Simulation summary

- Lu$_{2}$AsTe in #164: PET-OMAD-S (machine-learned potential) modulus of rigidity (Hill average) 26.21 GPa, Hill-averaged Young's modulus 68.64 GPa, highest zone-center phonon frequency of the computed cell 189.3 1/cm, total-energy difference E − E(ordered P63/mmc) 62.73 meV/atom, Poisson's ratio (Voigt–Reuss–Hill average) 0.309, polycrystalline P-wave velocity 3.216 km/s
- Fe$_{4}$Pt$_{4}$Ni in #139, under 16 GPa pressure: HSE06 calculated energy band gap 0.00 eV
- Fe$_{5}$RhPt$_{2}$ in #139, biaxially strained by -1% in the (001) plane: PBEsol (remark: doubtful) E$_{strain}$ 2.059 meV/atom
- Ga2Al2NSb3 in C2: MACE-MPA-0 (machine-learned potential) wavenumber of the lowest-lying optical phonon at the Brillouin zone centre (negative if imaginary) 63.18 1/cm